When ordered GeS0.5SeTe0.5 (space group P3m1) (at the lattice parameters of Zr2SSe2Te) is calculated with r2SCAN+rVV10, the electronic density of states near the Fermi level (within about 0.2 eV) is 0.325 states/eV per atom.

We ran vdW-DF3-opt2 on TaRu5Al4 (space group P4/mmm) and found that its electronic density of states near the Fermi level (within about 0.2 eV) is 0.597 states/eV per atom.